First-principles data

formula; functional; remark; result
Fm-3m NiSi2(111) on P63/mmc WSe2(0001); r2SCAN+rVV10 with HSE06 band edges; this method failed a lab check: a barrier's change between two metals on one substrate; "electron barrier height 0.731 eV; hole barrier height 0.685 eV"
Tl(10-10) [P63/mmc] on top of LaCuOS(001) [P4/nmm]; r2SCAN+rVV10 with HSE06 band edges; this method failed a lab check: a barrier's change between two metals on one substrate; "electron barrier height 1.86 eV; hole barrier height 1.00 eV"
SrHg(110) [Pm-3m] on top of SrF2(110) [Fm-3m]; r2SCAN+rVV10 with HSE06 band edges; this method failed a lab check: a barrier's change between two metals on one substrate; "electron barrier height 1.12 eV; hole barrier height 7.95 eV"
Nb2Se(100) [C2/m] on top of LaInO3(100) [Pnma]; r2SCAN+rVV10 with HSE06 band edges; this method failed a lab check: a barrier's change between two metals on one substrate; "electron barrier height 1.11 eV; hole barrier height 3.24 eV"
Al(111) [Fm-3m] on top of Ca2Nb2O7(110) [Fd-3m]; r2SCAN+rVV10 with HSE06 band edges; this method failed a lab check: a barrier's change between two metals on one substrate; "electron barrier height 0.335 eV; hole barrier height 2.59 eV"
VRh3(110) [Pm-3m] on top of CaSnO3(010) [Pnma], lattice match 2; r2SCAN+rVV10 with HSE06 band edges; this method failed a lab check: a barrier's change between two metals on one substrate; "electron barrier height 0.955 eV; hole barrier height 3.25 eV"
W(110) on ThO2(111) (fluorite structure); r2SCAN+rVV10 with HSE06 band edges; -; electron barrier height 2.00 eV
I4/m Ti4O5(100) on P4mm PbTiO3(100); r2SCAN+rVV10 with HSE06 band edges; this method failed a lab check: a barrier's change between two metals on one substrate; "electron barrier height 0.194 eV; hole barrier height 2.66 eV"